Q: What does DFT (PBEsol) give for Pt₂CaAs (I-42d)?
A: The calculated band gap is 0.00 eV.

Task: estimate the hybrid DFT (HSE06) result for Y7Ni2TeSe (Imm2) (+1% uniaxial strain along [001], other dimensions held).
Answer: calculated band gap 0.00 eV

Q: What does OFR2 give for NiRu₂Mo (P4/mmm) (uniaxial strain ∥ [100]: -0.8%)?
A: The calculated band gap is 0.00 eV.

Q: What does TPSS give for δ-WN (P-6m2) (+1.5% uniaxial strain along [0001])?
A: The calculated band gap is 0.00 eV.

Task: estimate the DFT (r2SCAN) result for BaPrAlO4 (Cmcm).
Answer: calculated band gap 0.43 eV

Task: estimate the hybrid DFT (HSE06) result for Si₂CN₄ (Aea2) (-4.5% biaxial strain parallel to (010)).
Answer: calculated band gap 5.72 eV

Task: estimate the MN15-L result for BaB₂F₈ (P-3m1).
Answer: calculated band gap 7.51 eV

Task: estimate the DFT (PBEsol) result for Ga₄CoRuSc₃ (P-6) (-0.8% biaxial strain parallel to (0001)).
Answer: calculated band gap 0.00 eV